Simulation summary

According to HISS, Al on Ga's site next to a vacancy of Ga in InGaZnO4 (P2/m) (with its cations ordered, net spin 0 μB at charge -1 and 1 μB at charge -2, in a metastable form at charge -1) (remark: one charge is never the lowest (negative U); a lower electronic state was found; one vibration describes it poorly; such values missed their lab check) has a S (q = -1, from the q = -2 geometry) of 36, an effective phonon energy ħΩ in charge state -1, along the -1/-2 configuration coordinate of 73 meV and an effective phonon energy ħΩ in charge state -2, along the -1/-2 configuration coordinate of 37 meV. According to HISS, interstitial N in bixbyite In2O3 (Ia-3) (net spin 1 μB at charge +2 and 2 μB at charge +1) (remark: one vibration describes it poorly; such values missed their lab check) has a S (q = +2, from the q = +1 geometry) of 39, an effective phonon energy ħΩ in charge state +2, along the +2/+1 configuration coordinate of 80 meV and an effective phonon energy ħΩ in charge state +1, along the +2/+1 configuration coordinate of 56 meV. At the r2SCAN level, Sc on Si's site next to a vacancy of Si in 4H-SiC (P63mc) (on the quasi-cubic site of Si and the quasi-cubic site of Si, net spin 2 μB at charge -1 and 3 μB at charge -2, in a metastable form at charge -2) (remark: the same atoms are lower as another defect; the spin is unsure; a lower electronic state was found; the pair isn't bound at some charges; one vibration describes it poorly; such values missed their lab check) shows a S (q = -1, from the q = -2 geometry) of 13, an effective phonon energy ħΩ in charge state -1, along the -1/-2 configuration coordinate of 20 meV, a S (q = -2, from the q = -1 geometry) of 45 and an effective phonon energy ħΩ in charge state -2, along the -1/-2 configuration coordinate of 38 meV. At the DD-r²SCAN level, C on O's site in HfO2 (Pca21) (on the O site with 3 Hf neighbours at a mean 2.10 Å, net spin 0 μB at charge 0 and 1 μB at charge -1, in a metastable form at charge -1) (remark: a lower electronic state was found; one vibration describes it poorly; such values missed their lab check) shows a S (q = 0, from the q = -1 geometry) of 25, an effective phonon energy ħΩ in charge state 0, along the 0/-1 configuration coordinate of 46 meV, a S (q = -1, from the q = 0 geometry) of 93, an effective phonon energy ħΩ in charge state -1, along the 0/-1 configuration coordinate of 35 meV and an emission FWHM at 0 K for hole capture in charge state -1 of 0.39 eV. According to HSE06, the Al-H pair (Al_{C}–H_{i}) in C (#227) (spin magnetic moments of 0 and 1 μB in charge states 0 and -1, respectively) (remark: the pair isn't bound at some charges; one vibration describes it poorly; such values missed their lab check) has a S (q = 0, from the q = -1 geometry) of 14, an effective phonon energy ħΩ in charge state 0, along the 0/-1 configuration coordinate of 135 meV, an effective phonon energy ħΩ in charge state -1, along the 0/-1 configuration coordinate of 108 meV and an emission FWHM at 0 K for hole capture in charge state -1 of 0.20 eV. According to r2SCAN, the C-vacancy pair (C_{O}–V_{O}) in monoclinic Ga2O3 (at O sites with 4 Ga neighbors (average 2.01 Å) and 3 Ga neighbors (average 1.87 Å), spin moment 0 μB in the +2 charge state and 1 μB in the +1 charge state, with the +1 charge state in a metastable structure) (remark: one charge is never the lowest (negative U); one vibration describes it poorly; from an extrapolated curve; such values missed their lab check) has a S (q = +1, from the q = +2 geometry) of 73. According to HSE06, the P-vacancy pair (P_{Si}–V_{Si}) in α-quartz SiO2 (μ_tot(q = 0) = 1 μB, μ_tot(q = -1) = 0 μB, q = -1 in a metastable atomic configuration) (remark: one vibration describes it poorly; such values missed their lab check) has a S (q = 0, from the q = -1 geometry) of 59, an effective phonon energy ħΩ in charge state 0, along the 0/-1 configuration coordinate of 30 meV, a S (q = -1, from the q = 0 geometry) of 49, an effective phonon energy ħΩ in charge state -1, along the 0/-1 configuration coordinate of 44 meV and an emission FWHM at 0 K for hole capture in charge state -1 of 0.63 eV. At the DD-r²SCAN level, the C-H pair (C_{N}–H_{i}) in beta-Si3N4 (N sublattice position coordinated by 3 Si atoms, mean separation 1.73 Å, total spin magnetization 0 μB (charge state +2), 1 μB (charge state +1), metastable state of the +1 defect) (remark: a lower electronic state was found; one charge is never the lowest (negative U); the pair isn't bound at some charges; one vibration describes it poorly; such values missed their lab check) shows a S (q = +2, from the q = +1 geometry) of 20, an effective phonon energy ħΩ in charge state +2, along the +2/+1 configuration coordinate of 67 meV, a S (q = +1, from the q = +2 geometry) of 71, an effective phonon energy ħΩ in charge state +1, along the +2/+1 configuration coordinate of 48 meV and a FWHM at 0 K of the luminescence from electron capture by a centre of charge +2 of 0.86 eV. According to HISS, Ru at the Zn position in ZnO (μ_tot(q = +2) = 4 μB, μ_tot(q = +1) = 5 μB, q = +2 in a metastable atomic configuration) (remark: a lower electronic state was found; one vibration describes it poorly; such values missed their lab check) has a S (q = +2, from the q = +1 geometry) of 41, an effective phonon energy ħΩ in charge state +2, along the +2/+1 configuration coordinate of 42 meV, a S (q = +1, from the q = +2 geometry) of 55 and an effective phonon energy ħΩ in charge state +1, along the +2/+1 configuration coordinate of 39 meV. According to HSE06, the Al-O pair (Al_{Si}–O_{i}) in Si (spin magnetic moments of 0 and 1 μB in charge states +1 and 0, respectively) (remark: one charge is never the lowest (negative U); one vibration describes it poorly; from an extrapolated curve; such values missed their lab check) has a S (q = +1, from the q = 0 geometry) of 17 and a S (q = 0, from the q = +1 geometry) of 41. At the HISS level, the Sn-H pair (Sn_{Ga}–H_{i}) in GaN (μ_tot(q = +2) = 0 μB, μ_tot(q = +1) = 1 μB, q = +2 in a metastable atomic configuration) (remark: one charge is never the lowest (negative U); the pair isn't bound at some charges; one vibration describes it poorly; such values missed their lab check) shows a S (q = +2, from the q = +1 geometry) of 35, an effective phonon energy ħΩ in charge state +2, along the +2/+1 configuration coordinate of 44 meV, an effective phonon energy ħΩ in charge state +1, along the +2/+1 configuration coordinate of 50 meV and an emission FWHM at 0 K for hole capture in charge state +1 of 0.39 eV. According to DD-r²SCAN, Si on Al's site next to interstitial H in alpha-Al2O3 (R-3c) (net spin 0 μB at charge +2 and 1 μB at charge +1) (remark: it has rearranged away from the named sites; one charge is never the lowest (negative U); the pair isn't bound at some charges; one vibration describes it poorly; from an extrapolated curve; such values missed their lab check) has a S (q = +1, from the q = +2 geometry) of 59. According to HISS, the H-O pair (H_{i}–O_{i}) in zincblende SiGe (ordered compound, not a random alloy, M_tot(q = +1) = 0 μB, M_tot(q = 0) = 1 μB, q = +1 in a local, not global, energy minimum) (remark: one charge is never the lowest (negative U); one vibration describes it poorly; such values missed their lab check) has a S (q = +1, from the q = 0 geometry) of 20, an effective phonon energy ħΩ in charge state +1, along the +1/0 configuration coordinate of 44 meV, a S (q = 0, from the q = +1 geometry) of 5.2, an effective phonon energy ħΩ in charge state 0, along the +1/0 configuration coordinate of 49 meV and a FWHM at 0 K of the luminescence from electron capture by a centre of charge +1 of 0.04 eV. According to r2SCAN, N at the O position in bixbyite Y2O3 (spin magnetic moments of 0 and 1 μB in charge states +1 and 0, respectively) (remark: one charge is never the lowest (negative U); the spin is unsure; one vibration describes it poorly; from an extrapolated curve; such values missed their lab check) has a S (q = +1, from the q = 0 geometry) of 20. According to r2SCAN, F at the Te position in CdTe (spin magnetic moments of 1 and 0 μB in charge states 0 and -1, respectively) (remark: one charge is never the lowest (negative U); it has rearranged away from the named sites; one vibration describes it poorly; such values missed their lab check) has a S (q = 0, from the q = -1 geometry) of 61, an effective phonon energy ħΩ in charge state 0, along the 0/-1 configuration coordinate of 7 meV, a S (q = -1, from the q = 0 geometry) of 50, an effective phonon energy ħΩ in charge state -1, along the 0/-1 configuration coordinate of 12 meV and an emission FWHM at 0 K for hole capture in charge state -1 of 0.12 eV. At the HISS level, a B self-interstitial in cubic BN (spin magnetic moments of 1 and 0 μB in charge states +2 and +1, respectively) (remark: one charge is never the lowest (negative U); one vibration describes it poorly; such values missed their lab check) shows a S (q = +2, from the q = +1 geometry) of 13, an effective phonon energy ħΩ in charge state +2, along the +2/+1 configuration coordinate of 92 meV, a S (q = +1, from the q = +2 geometry) of 32 and an effective phonon energy ħΩ in charge state +1, along the +2/+1 configuration coordinate of 94 meV.